formula  symmetry  case  theory  remark  result
inverse trirutile WV<sub>2</sub>O<sub>6</sub>  -  Au<sub>W</sub>, sublattice concentration 1/4  HSEsol  -  net spin magnetization integrated over the cell 11 μ_B; maximum spin magnetic moment on a single atom 1.583 μ_B
CdAl2SnO6  R3  neutral Cd-on-Al antisite (site 1 of 2), 40-atom cell  TPSS  -  net spin magnetization integrated over the cell 1 μ_B; maximum spin magnetic moment on a single atom 0.110 μ_B
α-quartz GeO2  P3121  Cd substituting for Ge, 11.1% Cd  MS2  -  net spin magnetization integrated over the cell 2 μ_B; maximum spin magnetic moment on a single atom 0.651 μ_B
ilmenite-type ZnGeO3  R-3  Cu substituting for Zn, 1 in 8  DFT (PBEsol)  -  net spin magnetization integrated over the cell 1 μ_B; maximum spin magnetic moment on a single atom 0.629 μ_B
ScNi<sub>2</sub>AsO<sub>6</sub>  R3  Ti<sub>Sc</sub>, sublattice concentration 1/4  TASK  -  net spin magnetization integrated over the cell 1 μ_B; maximum spin magnetic moment on a single atom 1.629 μ_B
hexagonal perovskite Ba<sub>5</sub>Ta<sub>4</sub>O<sub>15</sub>  -  Cs<sub>Ba</sub> (site 1 of 3), sublattice concentration 1/5  DFT (PBEsol)  doubtful  net spin magnetization integrated over the cell 0.397 μ_B; maximum spin magnetic moment on a single atom 0.042 μ_B
K2NiF4-type Ca<sub>2</sub>SiO<sub>4</sub>  -  Pd<sub>Ca</sub>, sublattice concentration 1/10  DFT (PBEsol)  -  net spin magnetization integrated over the cell 2 μ_B; maximum spin magnetic moment on a single atom 1.100 μ_B
Ti<sub>2</sub>WMn<sub>3</sub>  P4/mmm  Fe<sub>Mn</sub> (8-fold site), Fe doping level: 16.7%  optB86b-vdW  -  net spin magnetization integrated over the cell 0.000 μ_B; maximum spin magnetic moment on a single atom 0.000 μ_B
delafossite AgAlO2  R-3m  As substituting for Ag, 1 in 7  r2SCAN meta-GGA  -  net spin magnetization integrated over the cell 2 μ_B
SrB<sub>2</sub>MnO<sub>6</sub>  R-3  N<sub>O</sub>, sublattice concentration 1/24  DFT (PBEsol)  -  net spin magnetization integrated over the cell 11 μ_B; maximum spin magnetic moment on a single atom 2.549 μ_B
cubic double perovskite Sr<sub>2</sub>AlNbO<sub>6</sub>  -  Y<sub>Nb</sub>, sublattice concentration 1/4  DFT (PBEsol)  doubtful: the moment doesn't fit the electron count, so bands are partly filled on this k-mesh  net spin magnetization integrated over the cell 1.333 μ_B; maximum spin magnetic moment on a single atom 0.099 μ_B
Mg<sub>4</sub>NiO<sub>5</sub>  C2/m  Fe<sub>Ni</sub>, sublattice concentration 1/5  r2SCAN meta-GGA  -  net spin magnetization integrated over the cell 12 μ_B; maximum spin magnetic moment on a single atom 3.518 μ_B
BeAg2SiTe4  I-4, #82  Fe substituting for Si (Fe_Si), 1 of 4 replaced  r2SCAN meta-GGA  -  net spin magnetization integrated over the cell 4 μ_B; maximum spin magnetic moment on a single atom 3.491 μ_B
ilmenite-type ZnSnO<sub>3</sub>  R-3  Y<sub>Sn</sub>, sublattice concentration 1/8  DFT (PBEsol)  -  net spin magnetization integrated over the cell 1 μ_B; maximum spin magnetic moment on a single atom 0.087 μ_B
RuIr<sub>7</sub>  Fm-3m  Mn<sub>Ir</sub> (next to 12 Ir), sublattice concentration 1/28  DFT (PBEsol)  doubtful  net spin magnetization integrated over the cell 1.713 μ_B
Bi<sub>4</sub>Sb<sub>2</sub>Se<sub>3</sub>Te<sub>6</sub>  P3m1  neutral V<sub>Bi</sub> (site 2 of 4), periodic cell with 45 atoms  r2SCAN+D3(BJ)  doubtful: the moment doesn't fit the electron count, so bands are partly filled on this k-mesh  net spin magnetization integrated over the cell 1.443 μ_B; maximum spin magnetic moment on a single atom 0.385 μ_B
Al2MnWO8 (aluminum manganese tungsten oxide)  Cmmm, #65  Cd substituting for Al (Cd_Al), 1 of 4 replaced  r2SCAN+rVV10  -  net spin magnetization integrated over the cell 5 μ_B; maximum spin magnetic moment on a single atom 2.564 μ_B
NaHgSe  C2/m  neutral Na<sub>Hg</sub>, periodic cell with 24 atoms  TM  -  net spin magnetization integrated over the cell 1 μ_B; maximum spin magnetic moment on a single atom 0.240 μ_B
AgGa<sub>2</sub>AsSe<sub>2</sub>  I-4m2  Sn<sub>Ga</sub>, sublattice concentration 1/10  DFT (PBEsol)  doubtful: the moment doesn't fit the electron count, so bands are partly filled on this k-mesh  net spin magnetization integrated over the cell 0.752 μ_B; maximum spin magnetic moment on a single atom 0.108 μ_B
Rb<sub>3</sub>PtH<sub>5</sub>  P4/mbm  neutral V<sub>H</sub> (6-fold site), periodic cell with 36 atoms  r2SCAN+D3(BJ)-ATM  -  net spin magnetization integrated over the cell 1 μ_B; maximum spin magnetic moment on a single atom 0.021 μ_B
La<sub>2</sub>W<sub>3</sub>O<sub>12</sub>  C2/c  Ru<sub>W</sub> (4-fold site), sublattice concentration 1/6  DFT (PBEsol)  -  net spin magnetization integrated over the cell 2 μ_B; maximum spin magnetic moment on a single atom 0.834 μ_B
Na<sub>2</sub>YAgI<sub>6</sub>  R3  neutral V<sub>Na</sub> (site 1 of 2), periodic cell with 30 atoms  r2SCAN meta-GGA  doubtful: the moment doesn't fit the electron count, so bands are partly filled on this k-mesh  net spin magnetization integrated over the cell 0.563 μ_B; maximum spin magnetic moment on a single atom 0.120 μ_B
Rb<sub>2</sub>MoBr<sub>5</sub>I  I4mm  neutral I<sub>Br</sub> (5-fold site), periodic cell with 36 atoms  HISS  -  net spin magnetization integrated over the cell 8 μ_B; maximum spin magnetic moment on a single atom 1.689 μ_B
karrooite (MgTi<sub>2</sub>O<sub>5</sub>)  -  Fe<sub>Mg</sub>, sublattice concentration 1/6  DFT (PBEsol)  -  net spin magnetization integrated over the cell 4 μ_B; maximum spin magnetic moment on a single atom 3.448 μ_B
α-MoO<sub>3</sub>  Pnma  Ge<sub>O</sub> (site 1 of 3), Ge doping level: 4.17%  r2SCAN+rVV10  doubtful: the moment doesn't fit the electron count, so bands are partly filled on this k-mesh  net spin magnetization integrated over the cell 0.998 μ_B; maximum spin magnetic moment on a single atom 0.262 μ_B
CuPN2  I-42d  Al substituting for P, 1 in 8  DFT (PBEsol)  -  net spin magnetization integrated over the cell 2 μ_B; maximum spin magnetic moment on a single atom 0.204 μ_B
Bi<sub>3</sub>SbS<sub>3</sub>Te<sub>3</sub>  Cm  neutral Cu<sub>i</sub>, periodic cell with 30 atoms  r2SCAN+D3(BJ)  doubtful  net spin magnetization integrated over the cell 0.333 μ_B; maximum spin magnetic moment on a single atom 0.048 μ_B
RbKSc<sub>2</sub>S<sub>4</sub>  P-6m2  neutral V<sub>S</sub> (site 2 of 2), periodic cell with 32 atoms  mBEEF  -  net spin magnetization integrated over the cell 0.021 μ_B; maximum spin magnetic moment on a single atom 0.002 μ_B
LuVO<sub>4</sub>  C2/c  Y<sub>V</sub>, sublattice concentration 1/4  DFT (PBEsol)  -  net spin magnetization integrated over the cell 2 μ_B; maximum spin magnetic moment on a single atom 0.442 μ_B
AlVO<sub>4</sub>  F-43m  Ti<sub>V</sub>, Ti doping level: 25%  r2SCAN meta-GGA  -  net spin magnetization integrated over the cell 1 μ_B; maximum spin magnetic moment on a single atom 0.174 μ_B
Rb3NaW2O8  P-3m1  H substituting for O (2-fold site), 1 in 16  DFT (PBEsol)  -  net spin magnetization integrated over the cell 1 μ_B; maximum spin magnetic moment on a single atom 0.242 μ_B
tetragonal SrHfO3  I4/mcm  C substituting for O (6-fold site), 1 in 18  r2SCAN+rVV10  -  net spin magnetization integrated over the cell 2 μ_B; maximum spin magnetic moment on a single atom 1.141 μ_B